Simulation summary

Tl2CdCl4 (I4/mmm) / DFT (PBEsol) / enthalpy of formation -1.0 eV atom⁻¹
Mo3Ni (Pm-3m) / DFT (PBE) / enthalpy of formation 0.1 eV atom⁻¹